| Compound | Space group | Functional | Remark | ΔHf [eV atom⁻¹] |
|---|---|---|---|---|
| Hg3Pd4 | Immm | SevenNet-l3i5 (machine-learned potential) | - | -0.2 |
| HfNi2Si2 | P4/nmm | DFT-LDA | doubtful: it includes the strain energy of another functional's geometry | -0.8 |
| MgHg2S3 | Cmc21 | TPSS | - | -0.6 |
| Hf2TiGe2 | P4/mbm | DFT-LDA | doubtful: it includes the strain energy of another functional's geometry | -0.7 |
| Rb2CuAuCl6 | I4/mmm | hybrid DFT (HSE06) | - | -1.1 |
| LuO8ScTa2 | P2 | MACE-MPA-0+D3(BJ) (machine-learned potential) | - | -3.5 |
| Mg5Pt6In | Immm | DFT-LDA | doubtful: it includes the strain energy of another functional's geometry | -0.8 |
| CoPt5 | P-62m | MS-B86bl | doubtful: it includes the strain energy of another functional's geometry | 0.0 |
| Ti3TaC2N2 | R-3m | rev-vdW-DF2 | doubtful: it includes the strain energy of another functional's geometry | -1.4 |
| Al2PtSr | R-3m | hybrid DFT (HSE06) | doubtful: it includes the strain energy of another functional's geometry | -0.8 |
| Nb5Ge | Cmmm | rev-vdW-DF2 | doubtful: it includes the strain energy of another functional's geometry | -0.2 |
| WMo2Se4Te2 | Cm | PET-OMat-S+D3(BJ) (machine-learned potential) | - | -0.5 |
| Hf3Nb3Si2 | R-3 | MACE-MPA-0 (machine-learned potential) | - | -0.4 |
| Ag5In2Sn | Pmmm | MS0 | doubtful: it includes the strain energy of another functional's geometry | 0.0 |
| O4SbV | I41/a | DFT (PBEsol) | - | -1.9 |
| BaCuSn | C2/m | optB86b-vdW | doubtful: it includes the strain energy of another functional's geometry | -0.4 |
| Co5RhRu2 | P3m1 | DFT (r2SCAN) | doubtful: it includes the strain energy of another functional's geometry | 0.1 |
| LaPt4 | I4/mmm | PET-MAD-S 1.6 (machine-learned potential) | - | -0.6 |
| H3LiMg | R-3 | DFT (r2SCAN) | - | -0.3 |
| Pb4SeSnTe4 | I4mm | DFT (PBEsol) | - | -0.4 |
| BaCoAuP | P4/nmm | SevenNet-l3i5 (machine-learned potential) | - | -0.7 |
| Ge4SeTe3 | R-3m | r²SCAN+rVV10 | doubtful: it includes the strain energy of another functional's geometry | -0.1 |
| Rb2NiS2 | Immm | hybrid DFT (HSE06) | doubtful: it includes the strain energy of another functional's geometry | -1.0 |
| Ge3La | R-3m | hybrid DFT (HSE06) | - | -0.5 |